First-principles data

crystal  space group  system  method  remark  result
RuRhPt2Al4  P4mm  (110) surface, 10.9 Å film  PET-MAD-S 1.6 (machine-learned potential)  -  surface energy σ 1.65 J/m2
InAl₂As₂Sb  P3m1  -  HSEsol  -  theoretical E_LUMO − E_HOMO 0.078 eV
CrIr₅  Cmmm  -  MACE-MPA-0 (machine-learned potential)  -  Hill shear modulus 219.5 GPa; E_VRH 551.9 GPa; isotropic Poisson ratio (VRH) 0.257; polycrystalline longitudinal sound velocity 5.820 km s⁻¹; transverse wave speed cT in a polycrystalline solid 3.329 km s⁻¹; Debye characteristic temperature from elastic data 455.2 K
La₃Pt₂Pd₂Ge₄  Immm  -  PBEsol  -  DOS near EF (about ±0.4 eV) 0.673 states/eV per atom
Sc₂Pd₂Ge(100) surface  C2/c  thickness t = 8.5 Å  r2SCAN  -  DOS near EF (about ±0.2 eV) 0.587 states/eV per atom
MgAgCu₂(100) surface  I4/mmm  thickness t = 3.8 Å  SCAN+rVV10  doubtful: it includes the strain energy of another functional's geometry  surface energy σ 1.31 J/m2
SiP  P-3m1  neutral Si-site vacancy (VSi), phosphorus-rich, 36 atoms/cell  r2SCAN-L  doubtful: it includes the strain energy of another functional's geometry  defect formation energy 2.28 eV
Mn₂Pd₄SnSb  R-3m  Co atom occupying a Mn lattice site (CoMn), 1/8 substitution  PBEsol+DMFT  -  largest screened d-shell local moment in the paramagnetic phase 3.974 μ_B; largest unscreened (instantaneous) d-shell local moment 4.050 μ_B
Zr₂PdSi₂(100) surface  Immm  thickness t = 7.6 Å  r2SCAN  -  theoretical energy gap 0.00 eV
Nb₈Mn₅Fe₃  Pm-3m  -  PBEsol+SOC  -  net spin moment 0.16 Bohr magnetons per atom
Y₂IrNiB₂N₂  P-4m2  neutral Ir-site vacancy (VIr), simulation box of 32 atoms  r2SCAN  -  mean outward NN displacement Δr around the defect 0.102 Å; largest atomic shift in the host crystal 0.113 Å
MgYSn₂  P4/mmm  neutral Mg antisite on the Sn site (MgSn), 32-atom supercell, elemental reference states  MS-B86bl  doubtful: it includes the strain energy of another functional's geometry  defect formation energy 0.45 eV
RuS  P4/nmm  ultrathin sheet, 2 layers thick  vdW-DF2  -  vacuum work function 5.07 eV
Sc₃CoZn₂(110) surface  P4/mmm  thickness t = 9.0 Å  SevenNet-0 (machine-learned potential)  -  surface energy σ 1.16 J/m2
SrMgCu₂Si₂  P-3m1  neutral H in an interstitial position (Hᵢ), simulation box of 24 atoms  r2SCAN  -  DOS near EF (about ±0.4 eV) 0.338 states/eV per atom
Mg₂PdAu₆(010) surface  C2/m  thickness t = 7.9 Å  PBEsol  -  surface energy σ 1.33 J/m2
Ti₃CS  Cmcm  neutral O in an interstitial position (Oᵢ), simulation box of 30 atoms  PBEsol  -  DOS near EF (about ±0.4 eV) 0.454 states/eV per atom
ScSeS(001) surface  C2/m  thickness t = 15.1 Å  HSE06  -  ⟨dNN⟩ 2.459 Å; distance between the top and bottom atomic planes of the slab 13.13 Å; separation of the closest pair of atoms 2.356 Å
InGa₄Al₃N₈  Pm  neutral Ga-site vacancy (VGa) (site 4 of 4), simulation box of 64 atoms  SCAN+rVV10  -  net magnetic moment of the simulation cell (spin only) 3.001 μ_B; maximum atom-resolved spin moment 0.567 μ_B
4Hb-TaSe2  P63/mmc  Lu substituting for Ta (site 2 of 2), 1 in 12  PET-OMat-S (machine-learned potential)  doubtful: it includes the strain energy of another functional's geometry  energy of substitution -0.77 eV
BaSrZr₂As₄O₁₆  C2/m  -  PBEsol  -  formation enthalpy -2.18 eV per atom
SrLaGa₂(010) surface  P2₁/m  thickness t = 10.8 Å  HSE12s  -  theoretical energy gap 0.00 eV
ordered Mg₀.₅Hg₀.₅Se  I-42d  Ag atom occupying a Mg lattice site (AgMg), 1/10 substitution  r2SCAN  -  energy of substitution 3.47 eV
Ba₂AgAuAs₂  P-6m2  neutral Ag-site vacancy (VAg), simulation box of 24 atoms  optB88-vdW  -  DOS near EF (about ±0.4 eV) 0.221 states/eV per atom
Cs2CuAuI6  I4/mmm  -  PBEsol  -  cell volume per atom 38.2 A^3/atom
InSbSeTe2  -  sheet  HSE06  doubtful  IP 5.89 eV
RhZn₂Ga(0001) surface  P6₃/mmc  thickness t = 11.9 Å  PBEsol  -  theoretical energy gap 0.00 eV
Sc₄Ir₂Si(0001) surface  R-3m  thickness t = 14.6 Å  r2SCAN  -  vacuum work function 2.61 eV
Zr₈N₂O  C2/m  neutral Zr-site vacancy (VZr) (3-fold site), 33-atom supercell, elemental reference states  HSE06  doubtful: it includes the strain energy of another functional's geometry  defect formation energy 4.72 eV
MnS₂  -  ultrathin sheet  HSE06  -  theoretical largest eigenvalue gap in the neighborhood of the Fermi level 0.800 eV; theoretical E_LUMO − E_HOMO 0.800 eV; maximum atom-resolved spin moment 3.441 μ_B
Pd2TeSe6  P-31m  (11-20) surface, 6.7 Å film  r2SCAN  -  theoretical direct gap Eg,dir 0.734 eV
Li₂MgGeS₄  I-4  neutral S antisite on the Ge site (SGe), simulation box of 32 atoms  PBE0-1/3  -  theoretical largest eigenvalue gap in the neighborhood of the Fermi level 2.485 eV; theoretical E_LUMO − E_HOMO 2.485 eV